Simulation summary

rev-vdW-DF2//r²SCAN+rVV10 predicts that the etch step (*Si)GeCl3 + HF(g) → *SiH + GeCl3F(g) (HF breaking the last Ge-Si back bond) on Si(111) capped by a monolayer of H, one on each topmost Si (cell area 1.15 nm²) (remark: not checked against measurements) has an E_ads before reaction (negative = bound) of -0.24 eV, a net reaction energy including product desorption, relative to the separated reactants of 0.40 eV, a reaction energy before product desorption, relative to the separated reactants of 0.15 eV and a desorption energy of the gaseous reaction product of 0.24 eV.

HSE06-D3(BJ)//r²SCAN+rVV10 gives the reaction O-AlMe2* + H → O-AlMe(CH2)* + H2 (hydrogen abstraction by a radical; following O-H* + AlMe3 → O-AlMe2* + CH4; the grafted Al is bonded to one O and one OH of the surface) on alpha-cristobalite SiO2 (101) surface, single silanol coverage 4.9 /nm² (surface supercell of 1.63 nm²) (remark: not checked against measurements) an E_ads before reaction (negative = bound) of -0.01 eV, an overall reaction energy, from separated reactants to separated products of -0.08 eV, a reaction energy ΔE, separated reactants → adsorbed products (before desorption) of -0.17 eV and an energy cost of desorbing the gaseous product from the surface of 0.09 eV.

RPBE//r²SCAN+rVV10 gives the reaction PH3(g) → PH2* + H* (dissociative adsorption; PH2 goes to the Si atom and H to the Ge atom) at the two atoms of one dimer (bare Ge and bare Si) on bare germanium (001) wafer surface, 2×1 reconstructed (surface supercell of 2.56 nm²) (remark: not checked against measurements) an E_ads before reaction (negative = bound) of -0.60 eV and an energy of reaction, from isolated reactants to product of -1.14 eV.

ωB97M-V//r²SCAN+rVV10 predicts that the reaction SiH4(g) + Cl* → H* + SiH3Cl(g) (exchange with a surface group; the two bonds swap partners) at a surface Ge atom on Ge(001)-(2×1):Cl (surface supercell of 2.56 nm²) (remark: not checked against measurements) has an E_ads before reaction (negative = bound) of -0.17 eV, an overall reaction energy, from separated reactants to separated products of -0.29 eV, a reaction energy ΔE, separated reactants → adsorbed products (before desorption) of -0.57 eV and an energy cost of desorbing the gaseous product from the surface of 0.27 eV.